Calculated properties

1. dried amorphous SiO2, with strained, exposed Si and 1.4 free OH per nm², MoCl5 adsorbed, 1.45 nm² cell: transition-state theory on optB88-vdW//r²SCAN+rVV10 (remark: not checked against measurements; one patch of a glass that a learned potential made; the slab has a lower form) Arrhenius activation energy of molecular desorption (250 °C) 0.91 eV, log10 of the rate constant of molecular desorption in s⁻¹ (150 °C) 7.4, log10 of the rate constant of molecular desorption in s⁻¹ (250 °C) 9.5, log10 of the rate constant of molecular desorption in s⁻¹ (350 °C) 10.9, log10 of the rate constant of molecular desorption in s⁻¹ (450 °C) 11.8
2. non-crystalline Si3N4 with 4.3 surface NH2 and 4.3 surface NH per square nanometer, Si2H6 adsorbed, supercell area of 1.16 nm²: transition-state theory on optB88-vdW//r²SCAN+rVV10 (remark: not checked against measurements; one patch of a glass that a learned potential made; the slab has a lower form) Arrhenius activation energy of molecular desorption (250 °C) 0.48 eV, log10 of the rate constant of molecular desorption in s⁻¹ (150 °C) 10.1, log10 of the rate constant of molecular desorption in s⁻¹ (250 °C) 11.2, log10 of the rate constant of molecular desorption in s⁻¹ (350 °C) 12.0, log10 of the rate constant of molecular desorption in s⁻¹ (450 °C) 12.5
3. bare W(110), (tert-butylimido)tris(dimethylamido)tantalum adsorbed on a full inhibitor layer of (dimethylamino)trimethylsilane (bound by SiMe3(NMe2) → SiC5H14N* + ½ H2; 2.0 per nm²), less one molecule per cell,, 1.48 nm² cell: transition-state theory on r²SCAN+rVV10 (remark: not checked against measurements; with estimated vibrations) Arrhenius activation energy of molecular desorption (250 °C) 2.28 eV, log10 of the prefactor of molecular desorption in s⁻¹ (250 °C) 23.8, log10 of the rate constant of molecular desorption in s⁻¹ (150 °C) -3.4, log10 of the rate constant of molecular desorption in s⁻¹ (250 °C) 1.8, log10 of the rate constant of molecular desorption in s⁻¹ (350 °C) 5.3